We ran mBEEF on a (110) slab of V$_{5}$Cr$_{4}$ (I4/mmm, no. 139) (film 18.4 angstroms in thickness) and found that its vacuum work function is 4.83 eV.
We ran PBEsol on the (100) surface of Fe2Zr2CSi2 (C2/m) (4.0 Å film) and found that its vacuum work function is 4.13 eV.
When a (001) slab of La$_{2}$NiS (Cmcm, no. 63) (film 4.1 angstroms in thickness) is calculated with PBEsol, the vacuum work function is 2.61 eV.
When a (010) slab of Au$_{6}$Sn$_{3}$Bi (Cmc2$_{1}$, no. 36) (film 10.8 angstroms in thickness) is calculated with HSE06, the vacuum work function is 4.41 eV.
When the (110) surface of Ti4RhPd (P4/mmm) (8.6 Å film) is calculated with r2SCAN+D3(BJ)-ATM, the vacuum work function is 4.16 eV.
When a (11$\bar{2}$0) slab of LaIrZn (P$\bar{6}$m2, no. 187) (film 4.3 angstroms in thickness) is calculated with HSEsol, the vacuum work function is 2.95 eV.
We ran r2SCAN on a (100) slab of VO (P4/nmm, no. 129) (film 7.0 angstroms in thickness) and found that its vacuum work function is 3.56 eV.
When a slab model of the (10$\bar{1}$0) surface of TiCu$_{2}$ (around 7 Å in thickness) is calculated with LDA, the vacuum work function is 5.08 eV.